First-principles data

Compound; Symmetry; Case; Method; Remark; Result
magnesium germanide Mg2Ge; P-62m, No. 189; -; MS-B86bl; -; density of states within about 0.2 eV of the Fermi level 0.219 states/eV per atom
Mg2CuAl; P63/mmc; (0001) surface, 12.6 Å film; vdW-DF; -; density of states within about 0.2 eV of the Fermi level 0.336 states/eV per atom
(101)-oriented ordered Sr2.5Ca0.5Zn2 surface; P4/mmm, No. 123; 11.3 Å film; GGA-PBEsol; -; density of states within about 0.2 eV of the Fermi level 0.895 states/eV per atom
Rh4InSn6; I-42m; (001) surface, 9.7 Å film; HSE; doubtful; density of states within about 0.2 eV of the Fermi level 0.381 states/eV per atom
Ni-Cu compound Ni3Cu; P4/mmm, No. 123; (110) facet, 7.0 Å film; r²SCAN; -; "density of states within about 0.2 eV of the Fermi level 1.163 states/eV per atom; spin polarisation near the Fermi level -74.75 %; largest spin moment on one atom 0.865 μB"
Au-Ag-Cu compound Au3AgCu2; P4/mmm, No. 123; -; GGA-PBEsol; -; density of states within about 0.2 eV of the Fermi level 0.302 states/eV per atom
yttrium palladium silicide YPd7Si2; I4/mmm, No. 139; (100) facet, 4.0 Å film; HSE; -; density of states within about 0.2 eV of the Fermi level 0.341 states/eV per atom
(001)-oriented CuZr4Se4S4 surface; F-43m, No. 216; 10.4 Å film; GGA-PBEsol; -; density of states within about 0.2 eV of the Fermi level 0.284 states/eV per atom
Ti-Mo compound TiMo; Pmmn, No. 59; (010) facet, 4.7 Å film; GGA-PBEsol; -; density of states within about 0.2 eV of the Fermi level 1.146 states/eV per atom
Ru-Ir compound RuIr4; I4/m, No. 87; (100) facet, 6.0 Å film; GGA-PBEsol; -; density of states within about 0.2 eV of the Fermi level 1.405 states/eV per atom
ordered W0.5Mo0.5Ge2; P4/mmm, No. 123; -; HSE; -; density of states within about 0.2 eV of the Fermi level 0.095 states/eV per atom
Ni-Cu-Sn compound NiCu2Sn4; C2/m, No. 12; (001) facet, 5.1 Å film; r²SCAN+rVV10; doubtful; density of states within about 0.2 eV of the Fermi level 0.327 states/eV per atom
TiPd4; I4/m; (001) surface, 3.8 Å film; GGA-PBEsol; -; density of states within about 0.2 eV of the Fermi level 0.893 states/eV per atom
U-Ir-Sn compound U2Ir2Sn; P4/mbm, No. 127; (100) facet, 7.6 Å film; BEEF-vdW; -; "density of states within about 0.2 eV of the Fermi level 1.976 states/eV per atom; spin polarisation near the Fermi level 64.75 %; largest spin moment on one atom 2.263 μB"
Rh-Pt-Al compound RhPt4Al5; P4/m, No. 83; (101) facet, 8.5 Å film; r²SCAN+SOC; -; density of states within about 0.2 eV of the Fermi level 0.347 states/eV per atom
calcium copper silicide Ca3Cu4Si2; C2/m, No. 12; (010) facet, 4.0 Å film; HSE; -; density of states within about 0.2 eV of the Fermi level 0.466 states/eV per atom